Calculated properties

crystal & system & method & remark & result \\
\hline
reaction Mo((CH3)3CN)(N(CH3)2)* → Mo((CH3)3CN)* + N(CH3)2* on Mo(110) & - & r2SCAN+rVV10//rev-vdW-DF2 & this method puts whole depositions too far uphill; a bond is so stretched that an adsorbate may be little more than its pieces; a ligand is bound by another atom than usual & ΔEr (each adsorbed species calculated separately) -0.10 eV \\
clean (0001) surface of ruthenium & reaction OctSH → C8H17S* + H* (by S-H scission; OctSH = 1-octanethiol), lateral cell area: 1.57 nm² & r2SCAN+rVV10 & not checked against measurements & reaction energy with the products still adsorbed and the surface annealed, referenced to the separated reactants -3.98 eV \\
a-SiO2 with a surface OH coverage of 4.1 per nm² & reaction C6H15OSi* + H* → C6H16OSi at a full inhibitor layer of butyl(dimethylamino)dimethylsilane (bound by SiMe2(nBu)(NMe2) + H* → SiC6H15* + C2H7N; 2.1 per nm²), lateral cell area: 1.45 nm² & ωB97M-V//r2SCAN+rVV10 & r2SCAN+rVV10 missed its lab check on layers' densities and losses; one patch of a glass that a learned potential made; the slab has a lower form & reaction energy to the adsorbed products 2.03 eV; reaction energy to the separated products 3.10 eV; byproduct desorption energy, E_des 1.07 eV \\
elementary step cyclo[CCH2CH2CHCCHCH2CH]* → cyclo[CCCH2CH2CCHCH2CH]* + H* on the Ir(111) surface & - & rev-vdW-DF2 & not checked against measurements & ΔEr (each adsorbed species calculated separately) -0.29 eV \\
decomposition of surface-bound NH3 to surface-bound NH2 and H on Rh(111) with 6.0 coadsorbed N atoms per nm² & simulation cell of 1.01 nm² in the surface plane & RPBE//rev-vdW-DF2 & not checked against measurements; the layer rearranges into a lower form than its reference; the layer has a lower arrangement that the search missed & ΔEr (each adsorbed species calculated separately) 0.84 eV \\
non-crystalline Hf2Si2O5N2 & reaction Si-N + NH3 → Si-NH2 + H-N of one molecule with one Si-N bond, single representative site, d(Si–N) = 1.69 Å, attacked Si coordination: 2 O + 2 N, leaving N coordination: 3 Si, ∠Si–N–Si = 120° and 151° to the breaking bond & PBE0-D3(BJ) on r2SCAN+rVV10 geometries & the same calculation in r2SCAN+rVV10 missed its lab check on reaction energies; a learned potential made the glass; other bonds change too; the search is unsure in glasses with a metal; the attacked bond doesn't fully break & reaction energy relative to the gas-phase molecule and the pristine glass (negative = exothermic) 1.41 eV \\
CCHCC* → CHC* + C2* on W(110) & - & optB88-vdW//rev-vdW-DF2 & not checked against measurements & ΔEr (each adsorbed species calculated separately) -1.29 eV \\